DFT results

compound & symmetry & system & functional & remark & result & measured \\
\hline
gas-phase reaction TeF → Te + F & - & - & a collision-limit estimate on ωB97M-V//PBE0-D3(BJ) & not checked against measurements; spin-orbit coupling is treated only roughly & log10 of the upper-bound first-order rate constant (s⁻¹) in the high-pressure limit at 200 °C -22.8; log10 of the upper-bound first-order rate constant (s⁻¹) in the high-pressure limit at 300 °C -16.2; log10 of the upper-bound first-order rate constant (s⁻¹) in the high-pressure limit at 400 °C -11.5 & - \\
the aqueous half-reaction [MoF5(H2O)] + e⁻ ⇌ [MoF5(H2O)]⁻ & - & - & PBE0-D3(BJ)/SMD//B3LYP-D4 with no outer waters and a literature proton hydration energy & the same calculation in ωB97M-V/SMD missed its lab check; the method's mean absolute error on like measurements is 0.38 V & standard electrode potential relative to the standard hydrogen electrode (SHE) 0.87 V & - \\
pristine Ru(0001) & - & band of the symmetric Ru-O stretch of O bonded to three Ru (one mode per cell) at the reacting site after the step MoO2Cl2 → MoOCl2* + O*, 1.0 nm² cell & PBEsol & not checked against measurements; the product may have lower forms & per-cell infrared absorption intensity for light polarized normal to the surface 1.7 km/mol & - \\
nitrogen vacancy (V_N) in the vicinity of the Si₄O₅N₂/Si(001) interface & - & 1.9 Å into the amorphous Si4O5N2 from interface 2, at a site bonded to 3 Si & r2SCAN & one site in one model; shallow levels aren't counted; the defect moves or rebonds away from this site & q for all EF within the Si band gap 1 e & - \\
1-methoxy-2-methyl-2-propanol adsorbed on α-cristobalite SiO2(101) with 4.9 single silanols per nm² & - & coverage 0.61 per nm², intact & HSE06-D3//r2SCAN+rVV10 & the same calculation in r2SCAN+rVV10 missed its lab check & adsorbate binding energy Eb (more negative = stronger binding) -1.10 eV & - \\
an adatom of Si on free-standing monolayer h-BN & - & - & dielectric-dependent range-separated hybrid r2SCAN & a charge is only barely stable; such values missed their lab check & trap level Et − Ev (1+/2+) 0.04 eV; vacuum-aligned ε(+2/+1) -7.81 eV & - \\
dinickel silicide (Ni₂Si) & Pnma & (011) surface plane, outer planes as cut: Ni2/Ni2/Ni2/Si2 at depths of 0.0/0.3/1.2/1.4 Å, axes: 5.0 × 3.7 × 7.0 Å & optB88-vdW//rev-vdW-DF2 & not checked against measurements & work function φ 5.04 eV & Ni2Si (Pnma): work function = 4.94 eV \\
elemental silicon-I & - & defect pair of a Sn substitutional and a H interstitial, charge 0, spin 1/2, about C3v symmetry, nucleus: Si with 4 Si at 2.34 to 2.36 Å and 1 H at 2.69 Å, 3.84 Å from the atom with the most spin, mean of 3 alike & HSE06 & this charge is never the stable one; sensitive to the k-mesh; rough, as it's sensitive to the k-mesh; the isotropic part lacks core polarization & smallest-magnitude principal value of the ²⁹Si hyperfine tensor -30.6 MHz; median-magnitude eigenvalue of A(²⁹Si) -31.6 MHz; ²⁹Si A-tensor eigenvalue of greatest magnitude -45.9 MHz & - \\
rutile GeO2 & P42/mnm & Si on Ge's site next to interstitial H, charge +1, atom: Si with 6 O at 1.71 to 2.04 Å, part of the defect & PBEsol ΔSCF on r2SCAN geometries & such values missed their lab check; the frozen core may make Si's shifts 10 to 20% too large & Si 2p binding energy minus that of silicon substituting for germanium in charge state 0 0.40 eV & - \\
otherwise clean (2×1)-Si(001) with a lone P atom right below the active site & - & reaction SiH2* → SiH* + H* (decomposition of an adsorbed fragment; the group's H moves to a surface Si atom that is bonded to its site) bridging neighbouring atoms of two dimers in one row (Si and Si), 2.36 nm² cell & RPBE//r2SCAN+rVV10 & not checked against measurements & energy of reaction 0.07 eV; reaction energy to the product at the most stable site found -0.23 eV & - \\
dissociative attachment process e + CBrI₃ → I⁻ + CBrI₂ in the gas phase & - & - & CCSD(T)//ωB97X-D3(BJ) & not checked against measurements & reaction threshold energy from thermochemistry at 0 K -1.35 eV & - \\
initially bare MgO(100), after replacing 0.7 O per nm² by 2 F each & - & removal of one surface atom as MgF2(g), 1.41 nm² cell & rev-vdW-DF2//r2SCAN+rVV10 & not checked against measurements; an upper bound & energy required for removal at the least strongly held site found, any ligands being taken from the surface 6.19 eV & - \\